First-principles data

When interstitial Be in In4GeSe4 (space group Pa-3) is calculated with r²SCAN, against HSE06's band edges, the donor ionization energy ΔE_D from the conduction band edge is 0.05 eV and the deepest defect level measured from the nearest band edge is 0.05 eV.
When Na_i in Al3Ca3SbSi2O14 (space group No. 150) is calculated with r²SCAN, against HSE06's band edges, the donor ionization energy ΔE_D from the conduction band edge is 1.26 eV and the deepest defect level measured from the nearest band edge is 1.26 eV.
When interstitial Mg in ε-Bi2O3 (space group Pccn) is calculated with r²SCAN, against HSE06's band edges, the donor ionization energy ΔE_D from the conduction band edge is 0.67 eV and the deepest defect level measured from the nearest band edge is 0.67 eV.
We ran r²SCAN, against HSE06's band edges on Li_i in ScBiO3 (space group No. 15) and found that its donor ionization energy ΔE_D from the conduction band edge is 0.42 eV and its deepest defect level measured from the nearest band edge is 0.42 eV.
When S_i in alacranite (As8S9) (space group No. 13) is calculated with r²SCAN+rVV10, against HSE06's band edges, the donor ionization energy ΔE_D from the conduction band edge is 2.10 eV, the defect acceptor level above the valence band edge is 2.08 eV and the deepest defect level measured from the nearest band edge is 0.32 eV.
When Ti_Ta in Ta6BaO16 (space group No. 38) is calculated with r²SCAN, against HSE06's band edges, the donor ionization energy ΔE_D from the conduction band edge is 3.06 eV, the defect acceptor level above the valence band edge is 0.63 eV and the deepest defect level measured from the nearest band edge is 0.63 eV.
When Au_Mg in CdMg2SeS2 (space group No. 36) is calculated with r²SCAN+rVV10, against HSE06's band edges, the donor ionization energy ΔE_D from the conduction band edge is 2.85 eV, the defect acceptor level above the valence band edge is 1.44 eV and the deepest defect level measured from the nearest band edge is 1.44 eV.
When interstitial Ag in delta′-SrSiO3 (space group P21/c) is calculated with r²SCAN, against HSE06's band edges, the donor ionization energy ΔE_D from the conduction band edge is 1.75 eV, the defect acceptor level above the valence band edge is 4.76 eV and the deepest defect level measured from the nearest band edge is 1.75 eV.
We ran r²SCAN, against HSE06's band edges on Fe_i in triclinic CaSi2O5 and found that its donor ionization energy ΔE_D from the conduction band edge is 2.18 eV, its defect acceptor level above the valence band edge is 5.78 eV and its deepest defect level measured from the nearest band edge is 2.80 eV.
When Cu_i in wurtzite SiC is calculated with r²SCAN, against HSE06's band edges, the donor ionization energy ΔE_D from the conduction band edge is 0.20 eV and the deepest defect level measured from the nearest band edge is 0.20 eV.
We ran a hydrogen-like model (on r²SCAN+rVV10's band mass) on I_i in Cd2HgTe3 (space group No. 9) (remark: a hydrogen-like estimate) and found that its donor ionization energy ΔE_D from the conduction band edge is 0.01 eV and its deepest defect level measured from the nearest band edge is 0.01 eV.
When Ni_i in SnS2 (space group No. 227) is calculated with r²SCAN, against HSE06's band edges, the donor ionization energy ΔE_D from the conduction band edge is 0.33 eV and the deepest defect level measured from the nearest band edge is 0.92 eV.
We ran r²SCAN+rVV10, against HSE06's band edges on Sb on Se's site in Mg4TeSe2S (space group P-4m2) and found that its donor ionization energy ΔE_D from the conduction band edge is 2.36 eV, its defect acceptor level above the valence band edge is 1.12 eV, its deepest defect level measured from the nearest band edge is 1.12 eV, its defect-related photoluminescence (PL) peak energy is 1.27 eV and its defect capture barrier E_b (classical) is 0.85 eV.
We ran r²SCAN+rVV10, against HSE06's band edges on Cr_Ti in TiNF (space group No. 59) and found that its donor ionization energy ΔE_D from the conduction band edge is 1.48 eV, its defect acceptor level above the valence band edge is 0.25 eV and its deepest defect level measured from the nearest band edge is 0.25 eV.
When interstitial Ni in Ga3AlP4 (space group I-42m) is calculated with r²SCAN, against HSE06's band edges, the donor ionization energy ΔE_D from the conduction band edge is 1.76 eV and the deepest defect level measured from the nearest band edge is 0.52 eV.
We ran a hydrogen-like model (on r²SCAN's band mass) on Cd_i in ordered Sn0.75Ge0.25O2 (space group No. 71) (remark: a hydrogen-like estimate) and found that its donor ionization energy ΔE_D from the conduction band edge is 0.02 eV and its deepest defect level measured from the nearest band edge is 0.08 eV.
When Ag_i in YGG (Ga5Y3O12) is calculated with r²SCAN, against HSE06's band edges, the donor ionization energy ΔE_D from the conduction band edge is 0.82 eV, the defect acceptor level above the valence band edge is 4.53 eV and the deepest defect level measured from the nearest band edge is 1.35 eV.
We ran a hydrogen-like model (on r²SCAN's band mass) on H_i in cubic TiSrO3 (remark: a hydrogen-like estimate) and found that its donor ionization energy ΔE_D from the conduction band edge is 0.00 eV and its deepest defect level measured from the nearest band edge is 0.00 eV.
When interstitial Cu in Ag3Ge5P6 (space group I-43m) is calculated with a hydrogen-like model (on r²SCAN's band mass) (remark: a hydrogen-like estimate), the donor ionization energy ΔE_D from the conduction band edge is 0.01 eV and the deepest defect level measured from the nearest band edge is 0.01 eV.
When K_i in WO3 (space group No. 14) is calculated with a hydrogen-like model (on r²SCAN's band mass) (remark: a hydrogen-like estimate), the donor ionization energy ΔE_D from the conduction band edge is 0.02 eV and the deepest defect level measured from the nearest band edge is 0.02 eV.
When V_Te in Ca5Sb2Te2 (space group No. 64) is calculated with r²SCAN+rVV10, against HSE06's band edges, the donor ionization energy ΔE_D from the conduction band edge is 0.85 eV and the deepest defect level measured from the nearest band edge is 0.40 eV.
When Bi_Hf in monoclinic HfO2 (space group No. 14) is calculated with r²SCAN, against HSE06's band edges, the donor ionization energy ΔE_D from the conduction band edge is 3.80 eV, the defect acceptor level above the valence band edge is 1.89 eV, the deepest defect level measured from the nearest band edge is 1.89 eV, the defect-related photoluminescence (PL) peak energy is 2.83 eV and the defect capture barrier E_b (classical) is 2.08 eV.
We ran a hydrogen-like model (on r²SCAN's band mass) on Li_i in In4ZnP4S (space group No. 160) (remark: a hydrogen-like estimate) and found that its donor ionization energy ΔE_D from the conduction band edge is 0.01 eV and its deepest defect level measured from the nearest band edge is 0.01 eV.
We ran r²SCAN+rVV10, against HSE06's band edges on interstitial Cl in beta-SnS (space group Cmcm) and found that its donor ionization energy ΔE_D from the conduction band edge is 0.02 eV, its defect acceptor level above the valence band edge is 0.55 eV and its deepest defect level measured from the nearest band edge is 0.02 eV.